DFT results

Task: estimate the PET-MAD-S 1.6 (machine-learned potential) result for V4Au5 (I4/mmm).
Answer: frequency of the lowest Γ-point optical mode (negative values denote imaginary frequencies) -30.38 cm-1

Q: What does DFT (PBEsol) give for In<sub>2</sub>Sc<sub>3</sub>N<sub>5</sub> (R-3m, rhombohedral)?
A: The CBM effective mass is 0.36 m₀.

Q: What does revPBE give for a sheet of SnS?
A: The orientationally averaged effective hole mass (harmonic average) is 0.161 m₀.

Q: What does MACE-MPA-0+D3(BJ) (machine-learned potential) give for Cd<sub>3</sub>BeS<sub>2</sub>Se<sub>2</sub> (Cmm2, orthorhombic)?
A: The E<sub>f</sub> is -0.67 eV per atom.

Q: What does PET-OMat-S (machine-learned potential) give for ZrTaTi<sub>2</sub>Si<sub>4</sub> (Pmmm, orthorhombic)?
A: The frequency of the lowest Γ-point optical mode (negative values denote imaginary frequencies) is -77.37 cm-1.

Q: What does SevenNet-l3i5 (machine-learned potential) give for PdPtGaAl (P4mm, tetragonal) (remark: doubtful: it relaxed to a cell whose proportions differ from the given one's by over 8%)?
A: The E<sub>f</sub> is -0.76 eV per atom.

Q: What does SCAN give for a nanosheet of WTe<sub>2</sub> (biaxial in-plane strain ε = -1.5%)?
A: The ionization potential is 4.78 eV.

Q: What does SevenNet-l3i5 (machine-learned potential) give for Re<sub>3</sub>Mn<sub>3</sub>In<sub>2</sub>C<sub>2</sub> (P4mm, tetragonal) (remark: not the ground state; without LO-TO splitting)?
A: The ω<sub>max</sub>(Γ) is 962 cm-1.

Q: What does DFT (PBE) give for Hf<sub>2</sub>GeSiO<sub>8</sub> (Cmmm, orthorhombic)?
A: The mass density is 7.508 g/cm^3, the mean NN distance is 1.888 Å, the unit-cell edge length a is 6.467 Å, the cell parameter along the b axis is 6.620 Å, the c lattice constant is 6.051 Å and the ⟨d<sub>NN</sub>⟩ (Hf site, 6-fold coordination) is 2.071 Å.

Q: What does DFT (PBEsol) give for InGa<sub>4</sub>Al<sub>3</sub>N<sub>8</sub> (Cm, monoclinic)?
A: The CBM effective mass is 0.19 m₀.

Task: estimate the PBE+U result for RbNiVF<sub>6</sub> (Imma, orthorhombic).
Answer: unit-cell edge length a 7.303 Å, cell parameter along the b axis 7.528 Å and c lattice constant 10.43 Å

Task: estimate the r2SCAN+rVV10 result for a nanosheet of GeSnO<sub>2</sub> (remark: doubtful).
Answer: CBM depth below vacuum 2.68 eV